Task: estimate the GGA-PBEsol result for BaCdMnO4 in Fmm2, No. 42 (remark: doubtful: it relaxed to a cell whose proportions differ from the given one's by over 8%).
Answer: electron effective mass 0.39 m_e

Q: What does CAM-B3LYP give for Rb2Li2ZrSe4 in C222, No. 21?
A: The volume is 31.0 Å³/atom.

Task: estimate the PET-OMat-S (machine-learned potential) result for MnFe11Ag4Pd2Ni2 in I4mm.
Answer: shear modulus (Hill average) 41.67 GPa, Young's modulus (Hill average) 109.9 GPa, elastic constant C11 130.8 GPa, elastic constant C12 76.44 GPa, elastic constant C13 93.95 GPa and elastic constant C33 123.8 GPa

Q: What does HSE06 hybrid DFT give for ScGeNO2 in Imma (remark: doubtful: it includes the strain energy of another functional's geometry)?
A: The formation energy is -1.78 eV/atom.

Task: estimate the MACE-MPA-0 (machine-learned potential) result for Mn3GeN2 in P6_3/mmc, No. 194 (remark: without LO-TO splitting).
Answer: highest zone-center phonon 318 cm-1

Q: What does SevenNet-0 (machine-learned potential) give for AgCuHgSnSe4 in C2, No. 5?
A: The volume is 27.3 Å³/atom.

Task: estimate the optPBE-vdW result for WCrNi in Imma, No. 74.
Answer: density of states within about 0.2 eV of the Fermi level 1.179 states/eV per atom

Q: What does r2SCAN meta-GGA give for Ba6TiO8 in Fm-3m, No. 225?
A: The volume is 20.1 Å³/atom.

Task: estimate the HSE06 hybrid DFT result for Sr6LiMgIn4 in C2/m (-0.5% uniaxial strain along [100]).
Answer: density of states within about 0.4 eV of the Fermi level 0.606 states/eV per atom

Task: estimate the vdW-DF-cx result for Nb3Mn5Co3Ga in P3m1, No. 156.
Answer: density of states within about 0.4 eV of the Fermi level 1.211 states/eV per atom

Task: estimate the GGA-PBEsol result for Co6PtNi in C2/m (+2.4% uniaxial strain along [100]).
Answer: density of states within about 0.2 eV of the Fermi level 1.101 states/eV per atom, spin polarisation near the Fermi level -70.46 %, largest spin moment on one atom 1.746 μB, energy relative to the unstrained cell 5.037 meV/atom and uniaxial stress, positive in tension 5.772 GPa

Task: estimate the EV93 result for Mg2SnSiN4 in I-42m, No. 121 (external pressure of 4.5 GPa).
Answer: electron effective mass 0.27 m_e